Compound; Space group; Method; Result
tetragonal MnNi₁₂In₃; P4/mmm; DFT-r2SCAN; "mean Bader charge (Mn) 0.68 e; mean Bader charge (Ni) -0.19 e; mean Bader charge (In) 0.54 e"
C10H7N3O; P-1; r²SCAN+rVV10; "mean Bader charge (C) 0.37 e; mean Bader charge (H) 0.19 e; mean Bader charge (O) -1.15 e; mean Bader charge (N) -1.30 e"
orthorhombic Sr₂CuIn; Amm2; DFT-r2SCAN; "mean Bader charge (Sr) 1.27 e; mean Bader charge (Cu) -1.18 e; mean Bader charge (In) -1.35 e"
rhombohedral Na₃LiNp₃Se₈; R-3m; r²SCAN+rVV10; "mean Bader charge (Na) 0.86 e; mean Bader charge (Li) 0.91 e; mean Bader charge (Np) 1.90 e; mean Bader charge (Se) -1.15 e"
U3Co2Ge7; Cmmm; DFT-r2SCAN; "mean Bader charge (U) 1.45 e; mean Bader charge (Co) -0.48 e; mean Bader charge (Ge) -0.48 e"
Sc2OsZn; P4/mmm; DFT-r2SCAN; "mean Bader charge (Sc) 1.52 e; mean Bader charge (Os) -1.98 e; mean Bader charge (Zn) -1.05 e"
Cs4GeTe6; P21/c; r²SCAN+rVV10; "mean Bader charge (Cs) 0.77 e; mean Bader charge (Ge) 0.40 e; mean Bader charge (Te) -0.58 e"
monoclinic Ag₆Zn₂Ga; C2/c; DFT-r2SCAN; "mean Bader charge (Ag) -0.16 e; mean Bader charge (Zn) 0.33 e; mean Bader charge (Ga) 0.27 e"
orthorhombic CsCdScO₃; Cmcm; DFT-r2SCAN; "mean Bader charge (Cs) 0.79 e; mean Bader charge (Cd) 1.24 e; mean Bader charge (Sc) 2.02 e; mean Bader charge (O) -1.35 e"
rhombohedral CsAtO₃; R3m; DFT-r2SCAN; "mean Bader charge (Cs) 0.86 e; mean Bader charge (At) 2.66 e; mean Bader charge (O) -1.17 e"
monoclinic hafnium pyroarsenate (HfAs₂O₇); C2/c; DFT-r2SCAN; "mean Bader charge (Hf) 2.84 e; mean Bader charge (As) 2.92 e; mean Bader charge (O) -1.24 e"
monoclinic C₂H₇AgN₆O; P2₁/c; r²SCAN+rVV10; "mean Bader charge (Ag) 0.58 e; mean Bader charge (C) 0.97 e; mean Bader charge (O) -1.24 e; mean Bader charge (N) -0.59 e; mean Bader charge (H) 0.32 e"
tetragonal Mn₃Fe; I4/mmm; DFT-r2SCAN; "mean Bader charge (Mn) 0.12 e; mean Bader charge (Fe) -0.36 e"
Ta2NbTe4Se2; P3m1; r²SCAN+rVV10; "mean Bader charge (Ta) 1.27 e; mean Bader charge (Nb) 1.57 e; mean Bader charge (Te) -0.62 e; mean Bader charge (Se) -0.81 e"
cubic MgPdAgAu; F-43m; DFT-r2SCAN; "mean Bader charge (Mg) 1.62 e; mean Bader charge (Pd) -0.66 e; mean Bader charge (Ag) -0.01 e; mean Bader charge (Au) -0.95 e"
olivine-type NaYbGeO₄; -; DFT-r2SCAN; "mean Bader charge (Na) 0.88 e; mean Bader charge (Yb) 2.22 e; mean Bader charge (Ge) 2.41 e; mean Bader charge (O) -1.38 e"
rhombohedral Mg₈Mn₃O₁₁; R-3m; r²SCAN+U; "mean Bader charge (Mg) 1.75 e; mean Bader charge (Mn) 1.47 e; mean Bader charge (O) -1.67 e"
monoclinic Cs₂Rb₂V₂O₇; C2/m; DFT-r2SCAN; "mean Bader charge (Cs) 0.87 e; mean Bader charge (Rb) 0.88 e; mean Bader charge (V) 2.21 e; mean Bader charge (O) -1.13 e"
monoclinic Cu₃Au₇; C2/m; DFT-r2SCAN; "mean Bader charge (Cu) 0.41 e; mean Bader charge (Au) -0.17 e"
hexagonal U₃Cu₂Sb₃; P6₃/mmc; DFT-r2SCAN; "mean Bader charge (U) 1.47 e; mean Bader charge (Cu) -0.39 e; mean Bader charge (Sb) -1.21 e"
trigonal Rb₃Ag₂CdCl₉; P-3m1; r²SCAN+rVV10; "mean Bader charge (Rb) 0.89 e; mean Bader charge (Ag) 0.84 e; mean Bader charge (Cd) 1.21 e; mean Bader charge (Cl) -0.62 e"
monoclinic SrCo₃(P₂O₇)₂; P2₁/c; r²SCAN+U; "mean Bader charge (Sr) 1.72 e; mean Bader charge (Co) 1.49 e; mean Bader charge (P) 3.88 e; mean Bader charge (O) -1.55 e"
orthorhombic TaIrPd; Cmcm; DFT-r2SCAN; "mean Bader charge (Ta) 1.58 e; mean Bader charge (Ir) -1.14 e; mean Bader charge (Pd) -0.44 e"
orthorhombic Sc₃IrO₇; C222₁; DFT-r2SCAN; "mean Bader charge (Sc) 2.13 e; mean Bader charge (Ir) 2.12 e; mean Bader charge (O) -1.22 e"